| Crystal | System | Theory | Remark | Result |
|---|---|---|---|---|
| low-cristobalite SiO2 (101) facet terminated by single silanols at 4.9/nm² | O atom (in CH3AlClO3; bonded to H and O; accepting an H bond from O, donating an H bond to O) of the adsorbed product of the step O-AlMeCl* + O3 → O-AlCl(CH2-OOOH)* (earlier: AlMe2Cl monomer binds at O-H and loses Me as CH4), coverage 0.61 per nm² | r2SCAN ΔSCF on r2SCAN+rVV10 geometries | its lab check passed, but had no case like this; the product may have lower forms; less sure, as electrons probably drifted into a level that the hole pulls down | core-level O 1s binding energy (from the vacuum level of the adsorbate-free surface, calibrated to one measured line) 539.45 eV; core-level O 1s binding-energy shift (relative to the substrate's own line) 1.48 eV; final-state (screening) part of the O 1s shift (relative to the substrate's own line) -0.66 eV |
| hydroxylated monoclinic HfO2(-111) surface (2.3 terminal OH/nm², 2.3 bridging OH/nm²) | surface O atom (bonded to Hf, and to Sb of the adsorbate; accepting an H bond from O; level with the adsorbate-free surface's top heavy atom) beside the adsorbed product of the step O-H* + Sb(NMe2)3 → O-Sb(NMe2)2* + HNMe2, coverage 0.76 per nm² | PBEsol ΔSCF on r2SCAN+rVV10 geometries | its lab check passed, but had no case like this; the product may have lower forms; less sure, as electrons probably drifted into a level that the hole pulls down | core-level O 1s binding energy (from the vacuum level of the adsorbate-free surface, calibrated to one measured line) 535.61 eV; core-level O 1s binding-energy shift (relative to the substrate's own line) 0.26 eV |